ordered LaMg₁.₅Cd₂.₅ [No. 38] | vdW-DF-C09 | calculated VBM–CBM gap: 0.00 eV